DFT results

[PBEsol ΔSCF on HSE06 geometries] nitrided SiO2 on the (11-20) face of 4H-SiC, Si atom (bonded to 1 H at 1.78 Å and 4 C at 1.90 to 1.95 Å; bonded to the added H; 6.8 Å into the 4H-SiC from the interface) at interstitial H (charge -1; 6.8 Å into the 4H-SiC from the interface) in a stack (remark: atoms' shifts narrowly missed their lab check; one small model of the interface; the frozen core made Si's shifts 12% too large in test molecules): ΔEB(Si 2p) relative to the same atom in the defect-free system = -0.53 eV, Si 2p core-level shift in the initial-state approximation, with respect to the same atom in the absence of the defect = -0.47 eV, final-state component of the Si 2p CLS vs. the same atom in the defect-free cell = -0.06 eV